Formula, Symmetry, Functional, Magnetic moment per atom [μ_B/atom]
Cs2Pb2Te3, R32, r2SCAN meta-GGA, 0.00
LiICl4 (lithium tetrachloroiodate), P-1, r2SCAN+rVV10, 0.00